Calculated properties

compound	case	functional	remark	reaction energy relative to isolated adsorbed species, without coadsorbate interactions [eV]
the reaction Al(CH3)3* → Al(CH3)2* + CH3* on Al/Ni-terminated NiAl(110) precovered with 3.2 PF3 per nm²	0.94 nm² cell	optB88-vdW//rev-vdW-DF2	this method puts whole depositions too far uphill; it may split as it lands	-0.34
Rh(CH2CHCH2)3* + O* -> Rh(CH2CHCH2)2(CH2CHCH)* + OH* on Rh (111)	-	rev-vdW-DF2	this method puts whole depositions too far uphill	-1.54